DFT results

PtS [P4₂/m] | DSH | theoretical max. energy gap near E_F 1.219 eV | theoretical occupied-unoccupied gap 1.219 eV [experiment: PtS (tetragonal, B17, P42/mmc): band gap 0.64 eV (polycrystal, thermal gap, p-type)]
CsRbTe₃ [Cc], neutral vacant Te site (site 3 of 3), supercell of 30 atoms | r²SCAN | theoretical max. energy gap near E_F 0.642 eV | theoretical occupied-unoccupied gap 0.642 eV
Ag₂CuTaTe₄ [P-42m], Zn-on-Cu substitution, 1 out of 4 | DD-PBE0 | theoretical max. energy gap near E_F 0.964 eV | theoretical occupied-unoccupied gap 0.570 eV | M_tot per cell 0.988 μB | max. atomic spin moment m_s 0.329 μB
MgAl2O4 [Cmcm], S substituting for O (next to 4 Al), 2.5% S | DD-r2SCANH | theoretical max. energy gap near E_F 8.126 eV | theoretical occupied-unoccupied gap 8.126 eV